formula & space group & case & method & maximum change in position of a host atom [Å] \\
\hline
SnGe3Si8 & P3m1 & neutral lithium at an interstitial site (Li_i), 36-site supercell & DFT-PBE & 0.089 \\
SiGe & P3m1 & neutral interstitial germanium (Ge_i), 24-atom supercell under +1.5% (0001) biaxial strain ({111} of the parent cubic lattice) & DFT-PBEsol & 1.407 \\
Li5SbO5 & C2/m & neutral hydrogen at an interstitial site (H_i), 44-site supercell & DFT-PBEsol & 0.317 \\
HfTiSe4 & P-3m1 & neutral oxygen at an interstitial site (O_i), 24-site supercell & r2SCAN+D3(BJ) & 1.058 \\
HgTe & P3_221 & neutral fluorine at an interstitial site (F_i), (0001)-oriented, in-plane biaxial strain of +2.25%, supercell size 24 atoms & DFT-PBEsol & 0.396 \\
HfZrO4 & P-4m2 & neutral O vacancy (next to 2 Zr), 24-atom cell & DFT-PBEsol & 0.081 \\
SrGe2 & P-3m1 & neutral N interstitial, 27-atom cell & DFT-PBE & 0.312 \\
Sn3CGe2 & P3m1 & neutral tin vacancy (VSn) (next to 1 C), 24-site supercell & DFT-PBEsol & 0.733 \\
Li7Mg & P-6m2 & neutral hydrogen at an interstitial site (H_i), 48-site supercell & DFT-PBEsol & 0.128 \\
B1 LiCl & - & neutral interstitial lithium (Li_i), 54-site supercell & DFT-PBE & 0.449 \\
GaN & - & neutral hydrogen at an interstitial site (H_i), 36-site supercell & DFT-PBEsol & 0.464 \\
Si2CGe & Pmm2 & neutral silicon vacancy (VSi) (next to 2 C), 32-site supercell & DFT-PBEsol & 0.650 \\
WCr3O8 & Cmmm & neutral lithium at an interstitial site (Li_i), 24-site supercell & DFT-PBEsol & 0.143 \\
TiSi2O6 & C222 & neutral fluorine at an interstitial site (F_i), 36-site supercell & DFT-PBE & 0.570 \\
Al2PAs & P3m1 & neutral hydrogen at an interstitial site (H_i), 36-site supercell & DFT-PBEsol & 0.269 \\
Rb2O6IBr & R3m & neutral interstitial oxygen (O_i), 30-site supercell & DFT-r2SCAN & 0.746 \\